Computed values

At the DFT-LDA level, rhombohedral GeCrTe3 (R-3, rhombohedral) (remark: doubtful: it includes the strain energy of another functional's geometry) shows a formation enthalpy of -0.07 eV per atom.

At the PET-OMat-S (machine-learned potential) level, cubic Ru4ZrGe3 (Im-3m, cubic) shows a formation enthalpy of -0.36 eV per atom.

At the r2SCAN meta-GGA level, KTlCu2Br4 (I222) shows a formation enthalpy of -0.98 eV per atom.

According to HSE06 hybrid DFT, hexagonal CaNiCuSi (P-6m2, hexagonal) (remark: doubtful: it includes the strain energy of another functional's geometry) has a formation enthalpy of -0.42 eV per atom.

According to DFT-LDA, Ni9GaGe2 (P-3m1) (remark: doubtful: it includes the strain energy of another functional's geometry) has a formation enthalpy of -0.34 eV per atom.

According to DFT-LDA, MoIrZn (P4mm) has a formation enthalpy of -0.23 eV per atom.

According to MS-B86bl, tetragonal WRuNi2 (I-4m2, tetragonal) has a formation enthalpy of -0.04 eV per atom.

According to WC, Ta2RhSi2 (P4/mbm) (remark: doubtful: it includes the strain energy of another functional's geometry) has a formation enthalpy of -0.64 eV per atom.

At the WC level, KNaTl2I4 (P2/m) (remark: doubtful: it includes the strain energy of another functional's geometry) shows a formation enthalpy of -1.10 eV per atom.

At the PET-OMat-S (machine-learned potential) level, hexagonal ZrHf2B6 (P6/mmm, hexagonal) shows a formation enthalpy of -1.00 eV per atom.

According to HSE06 hybrid DFT, Ba2Ca3Ge (R-3m) has a formation enthalpy of -0.09 eV per atom.

At the SCAN level, orthorhombic Zr4Si3GeTe2Se2 (Fmm2, orthorhombic) (remark: doubtful: it includes the strain energy of another functional's geometry) shows a formation enthalpy of -1.00 eV per atom.